First-principles data

Q: What does r2SCAN with HSE06 band edges give for an Al_i center in C-type Y2O3 (remark: a lower state may be missing; a further charge may be stable)?
A: The highest stable charge is 3 e and the lowest stable charge is 2 e.

Q: What does DFT-HSE06 give for Si on Zr's site in HfZrO4 (space group P-1) (an ordered alloy) (remark: the carriers may be the host's own; a charge may not be stable)?
A: The highest stable charge is 4 e.